GeSi10C (P3m1, no. 156) by GFN1-xTB (tight binding) -> elastic constant C11 -503.5 GPa, elastic constant C12 758.2 GPa, elastic constant C13 66.42 GPa, elastic constant C33 193.7 GPa, elastic constant C44 -112.6 GPa
HfNiRhIn (F-43m, no. 216) by SevenNet-0 (machine-learned potential) -> elastic constant C11 145.9 GPa, elastic constant C12 153.7 GPa, elastic constant C44 44.86 GPa
SrMgO2 (P4/nmm) by rigid-ion Morse (force field) (remark: doubtful: the cell is unstable against strain in DFT) -> elastic constant C11 -113.7 GPa, elastic constant C12 370.9 GPa, elastic constant C13 34.70 GPa, elastic constant C33 166.8 GPa, elastic constant C44 27.30 GPa
Ca2HgP2 (I4/mmm, no. 139) by SOGGA -> elastic constant C11 80.41 GPa, elastic constant C12 33.70 GPa, elastic constant C13 5.40 GPa, elastic constant C33 112.2 GPa, elastic constant C44 -1.30 GPa
TaMoZn4 (F-43m, no. 216) by SevenNet-0 (machine-learned potential) -> elastic constant C11 228.7 GPa, elastic constant C12 138.8 GPa, elastic constant C44 -9.06 GPa
B7N6As (R3m, no. 160) by DFT-PBEsol (remark: doubtful: the cell is unstable against strain in DFT) -> elastic constant C11 699.2 GPa, elastic constant C12 131.8 GPa, elastic constant C13 4.87 GPa, elastic constant C33 132.9 GPa, elastic constant C44 -80.00 GPa
Zr3SnH (Pm-3m, no. 221) by DFT-PBEsol (remark: doubtful: the cell is unstable against strain in DFT) -> elastic constant C11 107.3 GPa, elastic constant C12 124.5 GPa, elastic constant C44 74.01 GPa
NbCo2Pt (Fm-3m, no. 225) by DFT-PBEsol (remark: doubtful: the cell is unstable against strain in DFT) -> elastic constant C11 186.6 GPa, elastic constant C12 283.8 GPa, elastic constant C44 115.4 GPa
YZrPtPd (F-43m, no. 216) by MACE-MPA-0 (machine-learned potential) -> elastic constant C11 157.7 GPa, elastic constant C12 107.4 GPa, elastic constant C44 -47.10 GPa
Ru4NiPd3Si4 (I-42m, no. 121) by DFT-PBEsol (remark: doubtful: the cell is unstable against strain in DFT) -> elastic constant C11 -999.9 GPa, elastic constant C12 1454 GPa, elastic constant C13 182.4 GPa, elastic constant C33 387.8 GPa, elastic constant C44 50.89 GPa
BeCaSSe (P3m1) by MACE-MPA-0 (machine-learned potential) -> elastic constant C11 48.69 GPa, elastic constant C12 30.54 GPa, elastic constant C13 29.16 GPa, elastic constant C33 122.1 GPa, elastic constant C44 -4.60 GPa
CsKAsH (P3m1) by BEEF-vdW -> elastic constant C11 18.01 GPa, elastic constant C12 9.84 GPa, elastic constant C13 3.04 GPa, elastic constant C33 8.98 GPa, elastic constant C44 1.33 GPa